First-principles data

low quartz (silica), hydrogen–phosphorus complex (H_i–P_Si), charge +1, spin 1/2, about C1 symmetry, nucleus: O with 1 P at 1.51 Å and 1 Si at 1.65 Å, 1.51 Å from the atom with the most spin by DFT-HSE06 (remark: this charge is never the stable one) → oxygen-17 hyperfine interaction tensor eigenvalue closest to zero -39.2 MHz, ¹⁷O A-tensor eigenvalue of intermediate magnitude -40.8 MHz, ¹⁷O HFC principal value A_ii (greatest in magnitude) -95.9 MHz, core-polarisation term of the isotropic ¹⁷O HFCC 14.0 MHz
baddeleyite-type hafnium oxide, nitrogen in an interstitial position, charge +2, spin 1/2, about C1 symmetry, nucleus: O with 4 Hf at 2.08 to 2.26 Å, 2.42 Å from the atom with the most spin by DFT-HSE06 → oxygen-17 hyperfine interaction tensor eigenvalue closest to zero -9.08 MHz, ¹⁷O A-tensor eigenvalue of intermediate magnitude -9.09 MHz, ¹⁷O HFC principal value A_ii (greatest in magnitude) -19.7 MHz, core-polarisation term of the isotropic ¹⁷O HFCC 2.47 MHz
β-gallium oxide, nickel-for-gallium substitution, charge 0, spin 1/2, on the Ga site with 6 O at a mean 2.00 Å, about C1 symmetry, nucleus: O with 3 Ga at 1.85 to 2.03 Å and 1 Ni at 2.12 Å, 2.12 Å from the atom with the most spin by DFT-HSE06 → oxygen-17 hyperfine interaction tensor eigenvalue closest to zero -36.1 MHz, ¹⁷O A-tensor eigenvalue of intermediate magnitude -36.1 MHz, ¹⁷O HFC principal value A_ii (greatest in magnitude) -74.4 MHz, core-polarisation term of the isotropic ¹⁷O HFCC 9.85 MHz
HfZrO4 (space group Pc), Al on Zr's site next to a vacancy of O, polar orthorhombic phase, Hf and Zr in alternate (001) planes, charge +2, spin 1/2, on the O site with 2 Hf and 2 Zr at a mean 2.19 Å, about C1 symmetry, nucleus: O with 1 Al at 1.95 Å, 1 Hf at 2.34 Å and 1 Zr at 2.51 Å, with the most spin by DFT-HSE06 → oxygen-17 hyperfine interaction tensor eigenvalue closest to zero 70.2 MHz, ¹⁷O A-tensor eigenvalue of intermediate magnitude 70.9 MHz, ¹⁷O HFC principal value A_ii (greatest in magnitude) -288 MHz, core-polarisation term of the isotropic ¹⁷O HFCC 103 MHz
InGaZnO4 (space group P2/m), vacancy of Zn, Ga and Zn ordered in rows, charge +1, spin 1/2, about C1 symmetry, nucleus: O with 1 O at 1.32 Å and 1 In at 2.37 Å, part of the defect and with the most spin by DFT-HSE06 (remark: the state is in doubt) → oxygen-17 hyperfine interaction tensor eigenvalue closest to zero 43.3 MHz, ¹⁷O A-tensor eigenvalue of intermediate magnitude 45.7 MHz, ¹⁷O HFC principal value A_ii (greatest in magnitude) -254 MHz, core-polarisation term of the isotropic ¹⁷O HFCC 82.2 MHz
sapphire (alumina), indium-for-aluminum substitution, charge +1, spin 1/2, about C1 symmetry, nucleus: O with 4 Al at 1.89 to 2.10 Å, 2.39 Å from the atom with the most spin by DFT-HSE06 → oxygen-17 hyperfine interaction tensor eigenvalue closest to zero 19.3 MHz, ¹⁷O A-tensor eigenvalue of intermediate magnitude 19.5 MHz, ¹⁷O HFC principal value A_ii (greatest in magnitude) -154 MHz, core-polarisation term of the isotropic ¹⁷O HFCC 48.8 MHz
rutile germanium dioxide (space group P4_2/mnm), missing oxygen atom, charge +1, spin 1/2, about C2v symmetry, nucleus: O with 3 Ge at 1.85 to 1.95 Å, 3.35 Å from the atom with the most spin, mean of 4 alike by DFT-HSE06 (remark: this charge is never the stable one) → oxygen-17 hyperfine interaction tensor eigenvalue closest to zero -10.2 MHz, ¹⁷O A-tensor eigenvalue of intermediate magnitude -10.4 MHz, ¹⁷O HFC principal value A_ii (greatest in magnitude) -17.2 MHz, core-polarisation term of the isotropic ¹⁷O HFCC 1.48 MHz
bixbyite In2O3 (space group Ia-3), interstitial H next to interstitial O, charge 0, spin 1/2, about C1 symmetry, nucleus: O with 4 In at 2.12 to 2.26 Å and 1 O at 2.42 Å, 2.42 Å from the atom with the most spin by DFT-HSE06 (remark: this charge is never the stable one) → oxygen-17 hyperfine interaction tensor eigenvalue closest to zero -11.0 MHz, ¹⁷O A-tensor eigenvalue of intermediate magnitude -11.3 MHz, ¹⁷O HFC principal value A_ii (greatest in magnitude) -67.7 MHz, core-polarisation term of the isotropic ¹⁷O HFCC 15.8 MHz
hafnon (hafnium silicate), nitrogen-for-oxygen substitution, charge +3, spin 1, about C1 symmetry, nucleus: O with 1 N at 1.29 Å, 1 Si at 1.77 Å and 1 Hf at 2.68 Å, 1.29 Å from the atom with the most spin by DFT-HSE06 (remark: this charge is never the stable one; a lower, rearranged state exists) → oxygen-17 hyperfine interaction tensor eigenvalue closest to zero 9.87 MHz, ¹⁷O A-tensor eigenvalue of intermediate magnitude -20.9 MHz, ¹⁷O HFC principal value A_ii (greatest in magnitude) -41.8 MHz, core-polarisation term of the isotropic ¹⁷O HFCC 20.9 MHz
sinoite (disilicon dinitride oxide), vacancy–oxygen complex (v_Si–O_N), charge 0, spin 1/2, about C1 symmetry, nucleus: O with 2 Si at 1.62 to 1.64 Å, 3.56 Å from the atom with the most spin by DFT-HSE06 → oxygen-17 hyperfine interaction tensor eigenvalue closest to zero -14.9 MHz, ¹⁷O A-tensor eigenvalue of intermediate magnitude -14.9 MHz, ¹⁷O HFC principal value A_ii (greatest in magnitude) -22.9 MHz, core-polarisation term of the isotropic ¹⁷O HFCC 1.68 MHz
anatase TiO2 (space group I41/amd), vacancy of Ti, charge 0, spin 1, about C1 symmetry, nucleus: O with 3 Ti at 1.94 to 1.97 Å, 2.86 Å from the atom with the most spin by DFT-HSE06 (remark: the state is in doubt) → oxygen-17 hyperfine interaction tensor eigenvalue closest to zero -0.43 MHz, ¹⁷O A-tensor eigenvalue of intermediate magnitude -0.48 MHz, ¹⁷O HFC principal value A_ii (greatest in magnitude) -3.63 MHz, core-polarisation term of the isotropic ¹⁷O HFCC 0.66 MHz
baddeleyite (zirconia), titanium-for-zirconium substitution, charge +1, spin 1/2, about C1 symmetry, nucleus: O with 3 Zr at 2.03 to 2.21 Å, 2.78 Å from the atom with the most spin by DFT-HSE06 (remark: a lower, rearranged state exists) → oxygen-17 hyperfine interaction tensor eigenvalue closest to zero -0.10 MHz, ¹⁷O A-tensor eigenvalue of intermediate magnitude -0.49 MHz, ¹⁷O HFC principal value A_ii (greatest in magnitude) -19.4 MHz, core-polarisation term of the isotropic ¹⁷O HFCC 5.30 MHz